First-principles data

Ni diffusion along the Σ11 (113)[1-10] symmetric tilt grain boundary in fcc Rh / r2SCAN meta-GGA (remark: this method missed its lab check) / energy difference between substitutional Ni and the most stable state of Ni there: 0.00 eV / excess energy of the Ni_Rh–V_Rh defect complex over the most favorable Ni state there: 1.54 eV / ΔE of the Ni interstitial or interstitialcy vs. the most stable Ni configuration there: 2.33 eV